When thermal ALD of CoSi2 on Co/Si-terminated CoSi2(110) from Co(EtCp)2, then SiH4, then H2 (doses: 10 Pa for 2 s then 100 Pa for 10 s then 100 Pa for 10 s, with 5 s purges) is calculated with a mean-field microkinetic model on rev-vdW-DF2 (worse than guessing on published processes) (remark: this model missed its lab check; growth from the precursor alone may be false; the model has no sink for the precursor's carbon, so any that stays limits growth; no growth of CoSi2; that may be false, as this functional puts deposition too far uphill; not yet steady), the net Co growth per cycle (100 °C) is 0.00 atoms/nm² and the net Si growth per cycle (100 °C) is 0.0059 atoms/nm².